| Crystal | Space group | System | Functional | Magnetic moment [Bohr magnetons per atom] |
|---|---|---|---|---|
| CoNi2Pd3 | R32 | - | hybrid DFT (HSE06) | 0.89 |
| V2Sn3S6Se4 | P3m1 | [11-20] axis strained uniaxially by +3% | SCAN+rVV10 | 0.14 |